Compound & Case & Theory & Remark & Vineyard attempt frequency (along [010]) [THz] & Magnitude of the saddle's imaginary frequency (along [010]) [THz] \\
\hline
V_Si on the Si-terminated (001) surface of MnP-type PdSi & ideal surface with the energetically preferred termination & r2SCAN & not checked against measurements; its lowest form is 2 × Si vacancy plus Si adatom; a lower path may exist; a lower form of the defect may exist; may depend on the cell's size; may not be converged with the cell's size; this ideal face wouldn't be stable in equilibrium & 74 & 3.6 \\